{"compound": "ZB AlN:Ca,O (8.33% of cations replaced by Ca, 8.33% of anions by O)", "system": "fully relaxed, single Al₄₄Ca₄N₄₄O₄ SQS", "method": "r2SCAN+rVV10", "effective coordination number of Al": 4.0, "mean bond length of Al [Å]": 1.892, "effective coordination number of Ca": 4.0, "mean bond length of Ca [Å]": 2.220, "effective coordination number of N": 3.8, "mean bond length of N [Å]": 1.897}
{"compound": "unimolecular decomposition ZnFI⁻ → F + ZnI⁻ in vacuum", "method": "ωB97M-V//ωB97X-D3(BJ)", "remark": "not checked against measurements", "dissociation energy at 0 K [eV]": 3.91}
{"compound": "amorphous indium gallium zinc oxide with an atomic ratio of In:Ga:Zn = 1:2:1", "system": "O atom (neighbours Zn at 1.86 Å (which has 3 O), Ga at 1.94 Å (6 O), Zn at 1.97 Å (4 O); 2.3 Å from the defect) at interstitial H (charge 0; as H on metal; nearest metals Zn at 1.7 Å, Zn at 2.6 Å, Ga at 2.9 Å, Ga at 3.2 Å and Zn at 3.3 Å)", "method": "LAK on r2SCAN geometries", "remark": "a learned potential made the glass; the structure isn't a minimum in HSE06; this form is never the stable one in HSE06", "net s spin on the atom (in its PAW sphere) [electrons]": 0.008, "net p spin on the atom (in its PAW sphere) [electrons]": 0.233}
{"compound": "cyclo-[CCCCHCH] on Al-terminated RuAl(100)", "method": "r2SCAN+rVV10//rev-vdW-DF2", "remark": "the same calculation in rev-vdW-DF2 missed its lab check", "formation energy (against CH4(g) and H2(g)) [eV]": 8.09}
{"compound": "the gas-phase dissociative ionization e⁻ + SiHBrI → SiHBr⁺ + I + 2 e⁻", "method": "PBE0-D3(BJ)//ωB97X-D3(BJ)", "remark": "not checked against measurements", "thermochemical threshold energy at 0 K [eV]": 11.00}
{"compound": "gas-phase reaction IrCp(CO)(CNMe) → IrCp(CNMe) + CO", "system": "CNMe: methyl isocyanide", "method": "r2SCAN-D4//PBE0-D3(BJ)", "remark": "not checked against measurements; a ground state's spin is unsure", "bond dissociation enthalpy at 298 K [kJ/mol]": 307.7}
{"compound": "Re₇B₃", "space_group": "P6₃mc, #186", "system": "geometry optimized at the r²SCAN level", "method": "r2SCAN with spin–orbit coupling", "mean Fermi velocity [×10⁵ m/s]": 2.79}
{"compound": "Al(CH₃)Cl_ads → Al(CH₃)_ads + Cl_ads on aluminum-terminated Al₃Ta(110)", "method": "optB88-vdW//rev-vdW-DF2", "remark": "this method puts whole depositions too far uphill", "reaction energy (each species adsorbed separately) [eV]": 0.48}
{"compound": "an adlayer of HCOO on Mo(321)", "system": "1.11 nm² cell", "method": "optB88-vdW//rev-vdW-DF2", "remark": "at best metastable in rev-vdW-DF2; a forced packing, past saturation", "mean formation energy per adsorbate (13.5 per nm², against H2O(g), CH4(g) and H2(g)) [eV]": 1.10}
{"compound": "substrate-free TiO₂ film (tetragonal rutile, P42/mnm) with (100) orientation and 6 layers of cations", "system": "2×2 supercell, 8 H₂O adsorbed on each surface per 54 Å² cell", "method": "r2SCAN+rVV10", "remark": "not checked against measurements; some molecules are loosely bound and turn easily; sensitive to the arrangement of H; the k-mesh can miss a band edge", "ionisation energy (mean of both faces) [eV]": 6.36, "electron affinity (mean of both faces) [eV]": 3.98, "calculated band gap (counting any surface states) [eV]": 2.38}
{"compound": "PdP₃", "space_group": "Im-3, #204", "system": "geometry optimized at the r²SCAN level", "method": "PBEsol + Boltzmann transport with a constant mean free path", "remark": "the same calculation in r2SCAN missed its lab check", "apparent carrier density from the size of the mean Hall coefficient at 295 K [×10²² cm⁻³]": 1.65, "Hall mobility at 295 K per nm of mean free path [cm²/(V s)]": 1.60}
{"compound": "zincblende AlSb", "system": "interstitial oxygen, charge state -2", "method": "PBEsol", "distance from O to Sb (the 4th to 6th nearest Sb) [Å]": 3.39, "stretching force constant between O and Sb (the 4th to 6th nearest Sb) [eV/Å²]": 0.9}